When electron transport in alpha-SrGeO3 is calculated with HSE06 + SOC, the S at carrier concentration 1e+18 cm⁻³ and T = 300 K is -389 μV/K, the S at carrier concentration 1e+19 cm⁻³ and T = 300 K is -200 μV/K and the S at carrier concentration 1e+20 cm⁻³ and T = 300 K is -62 μV/K.
We ran r²SCAN + SOC on electrons in wurtsalt ZnZrN2 (P3m1) and found that its S at carrier concentration 1e+18 cm⁻³ and T = 300 K is -759 μV/K, its S at carrier concentration 1e+19 cm⁻³ and T = 300 K is -560 μV/K, its S at carrier concentration 1e+20 cm⁻³ and T = 300 K is -362 μV/K and its S at carrier concentration 1e+21 cm⁻³ and T = 300 K is -166 μV/K.
When mobile holes (h⁺) in Al3 Ca3 O14 Sb1 Si2 (P321, No. 150) is calculated with r²SCAN + SOC (remark: The holes are so heavy that they may hop rather than move in bands, which the calculation assumes), the S at carrier concentration 1e+18 cm⁻³ and T = 300 K is 757 μV/K, the S at carrier concentration 1e+19 cm⁻³ and T = 300 K is 559 μV/K, the S at carrier concentration 1e+20 cm⁻³ and T = 300 K is 362 μV/K and the S at carrier concentration 1e+21 cm⁻³ and T = 300 K is 171 μV/K.
When electron transport in hexagonal ZnIn2S4 (P-3m1, No. 164) is calculated with HSE06 + SOC, the S at carrier concentration 1e+18 cm⁻³ and T = 300 K is -332 μV/K, the S at carrier concentration 1e+19 cm⁻³ and T = 300 K is -152 μV/K and the S at carrier concentration 1e+20 cm⁻³ and T = 300 K is -28 μV/K.
We ran r²SCAN + SOC on electrons in Ba2SrMoO6 (I4/m) and found that its S at carrier concentration 1e+18 cm⁻³ and T = 300 K is -567 μV/K, its S at carrier concentration 1e+19 cm⁻³ and T = 300 K is -370 μV/K, its S at carrier concentration 1e+20 cm⁻³ and T = 300 K is -186 μV/K and its S at carrier concentration 1e+21 cm⁻³ and T = 300 K is -67 μV/K.
We ran r²SCAN + SOC on electron transport in ordered Ga0.5Al0.5N (I-42d, No. 122) and found that its S at carrier concentration 1e+18 cm⁻³ and T = 300 K is -321 μV/K, its S at carrier concentration 1e+19 cm⁻³ and T = 300 K is -142 μV/K and its S at carrier concentration 1e+20 cm⁻³ and T = 300 K is -38 μV/K.
When mobile holes (h⁺) in wurtzite CdO is calculated with r²SCAN + SOC (remark: The undoped crystal's own electrons and holes change the coefficient by 10 μV/K or more up to 10¹⁹ per cm³ at 300 K, up to 10²⁰ at 600 K and up to 10²⁰ at 900 K, and the second set's often at heavier doping and lower temperature too. Those values, of which some even have their sign reversed, hang on the gap, and on giving electrons and holes the same relaxation time. r2SCAN usually makes a gap too narrow. HSE06 gives these bands a gap of 1.10 eV), the S at carrier concentration 1e+18 cm⁻³ and T = 300 K is 78 μV/K, the S at carrier concentration 1e+19 cm⁻³ and T = 300 K is 392 μV/K, the S at carrier concentration 1e+20 cm⁻³ and T = 300 K is 226 μV/K and the S at carrier concentration 1e+21 cm⁻³ and T = 300 K is 80 μV/K.
We ran HSE06 + SOC on electrons in CaAu2SnS4 (I222) and found that its S at carrier concentration 1e+18 cm⁻³ and T = 300 K is -397 μV/K, its S at carrier concentration 1e+19 cm⁻³ and T = 300 K is -206 μV/K and its S at carrier concentration 1e+20 cm⁻³ and T = 300 K is -63 μV/K.
When electron transport in Au3 O6 Sc1 (P-1, No. 2) is calculated with HSE06 + SOC, the S at carrier concentration 1e+18 cm⁻³ and T = 300 K is -703 μV/K, the S at carrier concentration 1e+19 cm⁻³ and T = 300 K is -504 μV/K, the S at carrier concentration 1e+20 cm⁻³ and T = 300 K is -308 μV/K and the S at carrier concentration 1e+21 cm⁻³ and T = 300 K is -122 μV/K.
We ran r²SCAN + SOC on holes in SmCdGa (P-62m) (remark: The undoped crystal's own electrons and holes change the coefficient by 10 μV/K or more up to 10²⁰ per cm³ at 300 K, up to 10²¹ at 600 K and up to 10²¹ at 900 K, and the second set's often at heavier doping and lower temperature too. Those values, of which some even have their sign reversed, hang on the overlap, and on giving electrons and holes the same relaxation time. r2SCAN can close a real gap. In the DFT code and without spin-orbit coupling, HSE06 gives these bands no gap) and found that its S at carrier concentration 1e+18 cm⁻³ and T = 300 K is -17 μV/K, its S at carrier concentration 1e+19 cm⁻³ and T = 300 K is -18 μV/K, its S at carrier concentration 1e+20 cm⁻³ and T = 300 K is -19 μV/K and its S at carrier concentration 1e+21 cm⁻³ and T = 300 K is 30 μV/K.
When mobile holes (h⁺) in Cu1 S4 Sr1 Ta1 (P21/m, No. 11) is calculated with HSE06 + SOC, the S at carrier concentration 1e+18 cm⁻³ and T = 300 K is 652 μV/K, the S at carrier concentration 1e+19 cm⁻³ and T = 300 K is 454 μV/K, the S at carrier concentration 1e+20 cm⁻³ and T = 300 K is 262 μV/K and the S at carrier concentration 1e+21 cm⁻³ and T = 300 K is 110 μV/K.
We ran r²SCAN + SOC on holes in Cu2GaAlSe2S2 (C2) and found that its S at carrier concentration 1e+18 cm⁻³ and T = 300 K is 547 μV/K, its S at carrier concentration 1e+19 cm⁻³ and T = 300 K is 355 μV/K, its S at carrier concentration 1e+20 cm⁻³ and T = 300 K is 192 μV/K and its S at carrier concentration 1e+21 cm⁻³ and T = 300 K is 88 μV/K.
We ran r²SCAN + SOC on mobile holes (h⁺) in As1 O5 V1 (Pnma, No. 62) and found that its S at carrier concentration 1e+18 cm⁻³ and T = 300 K is 724 μV/K, its S at carrier concentration 1e+19 cm⁻³ and T = 300 K is 526 μV/K, its S at carrier concentration 1e+20 cm⁻³ and T = 300 K is 328 μV/K and its S at carrier concentration 1e+21 cm⁻³ and T = 300 K is 134 μV/K.
We ran r²SCAN + SOC on electrons in Cu2CdSiTeS3 (Cm) and found that its S at carrier concentration 1e+18 cm⁻³ and T = 300 K is -292 μV/K, its S at carrier concentration 1e+19 cm⁻³ and T = 300 K is -122 μV/K and its S at carrier concentration 1e+20 cm⁻³ and T = 300 K is -49 μV/K.
We ran HSE06 + SOC on mobile holes (h⁺) in Pb1 S2 (Pa-3, No. 205) and found that its S at carrier concentration 1e+18 cm⁻³ and T = 300 K is 383 μV/K, its S at carrier concentration 1e+19 cm⁻³ and T = 300 K is 198 μV/K and its S at carrier concentration 1e+20 cm⁻³ and T = 300 K is 78 μV/K.
We ran HSE06 + SOC on electron transport in vendidaite (Al2(SO4)(OH)3Cl·6H2O) and found that its S at carrier concentration 1e+18 cm⁻³ and T = 300 K is -403 μV/K, its S at carrier concentration 1e+19 cm⁻³ and T = 300 K is -212 μV/K and its S at carrier concentration 1e+20 cm⁻³ and T = 300 K is -68 μV/K.
We ran HSE06 + SOC on mobile holes (h⁺) in C2H5KN3O4PS (P-1, No. 2) (remark: The holes are so heavy that they may hop rather than move in bands, which the calculation assumes) and found that its S at carrier concentration 1e+18 cm⁻³ and T = 300 K is 767 μV/K, its S at carrier concentration 1e+19 cm⁻³ and T = 300 K is 569 μV/K, its S at carrier concentration 1e+20 cm⁻³ and T = 300 K is 370 μV/K and its S at carrier concentration 1e+21 cm⁻³ and T = 300 K is 167 μV/K.
When electron transport in O1 Zn1 is calculated with HSE06 + SOC, the S at carrier concentration 1e+18 cm⁻³ and T = 300 K is -316 μV/K, the S at carrier concentration 1e+19 cm⁻³ and T = 300 K is -138 μV/K and the S at carrier concentration 1e+20 cm⁻³ and T = 300 K is -37 μV/K.
We ran r²SCAN + SOC on mobile holes (h⁺) in CsAlF4·2H2O (C2/c, No. 15) (remark: The holes are so heavy that they may hop rather than move in bands, which the calculation assumes) and found that its S at carrier concentration 1e+18 cm⁻³ and T = 300 K is 766 μV/K, its S at carrier concentration 1e+19 cm⁻³ and T = 300 K is 568 μV/K, its S at carrier concentration 1e+20 cm⁻³ and T = 300 K is 370 μV/K and its S at carrier concentration 1e+21 cm⁻³ and T = 300 K is 176 μV/K.
We ran HSE06 + SOC on electrons in Zn3GaRhO6 (R3m) and found that its S at carrier concentration 1e+18 cm⁻³ and T = 300 K is -358 μV/K, its S at carrier concentration 1e+19 cm⁻³ and T = 300 K is -172 μV/K and its S at carrier concentration 1e+20 cm⁻³ and T = 300 K is -50 μV/K.
When electron transport in Ca1 Se3 Sn2 (Immm, No. 71) is calculated with HSE06 + SOC, the S at carrier concentration 1e+18 cm⁻³ and T = 300 K is -401 μV/K, the S at carrier concentration 1e+19 cm⁻³ and T = 300 K is -217 μV/K, the S at carrier concentration 1e+20 cm⁻³ and T = 300 K is -102 μV/K and the S at carrier concentration 1e+21 cm⁻³ and T = 300 K is -30 μV/K.
When electron transport in Cs1 K1 Li12 Na2 O16 Si4 (I4/m, No. 87) is calculated with r²SCAN + SOC, the S at carrier concentration 1e+18 cm⁻³ and T = 300 K is -415 μV/K, the S at carrier concentration 1e+19 cm⁻³ and T = 300 K is -223 μV/K and the S at carrier concentration 1e+20 cm⁻³ and T = 300 K is -74 μV/K.
When electrons in La3NbO7 (Pnma) is calculated with HSE06 + SOC, the S at carrier concentration 1e+18 cm⁻³ and T = 300 K is -665 μV/K, the S at carrier concentration 1e+19 cm⁻³ and T = 300 K is -466 μV/K, the S at carrier concentration 1e+20 cm⁻³ and T = 300 K is -270 μV/K and the S at carrier concentration 1e+21 cm⁻³ and T = 300 K is -82 μV/K.
We ran r²SCAN + SOC on electron transport in defect chalcopyrite CdIn2Te4 (I-4, No. 82) and found that its S at carrier concentration 1e+18 cm⁻³ and T = 300 K is -239 μV/K, its S at carrier concentration 1e+19 cm⁻³ and T = 300 K is -88 μV/K and its S at carrier concentration 1e+20 cm⁻³ and T = 300 K is -62 μV/K.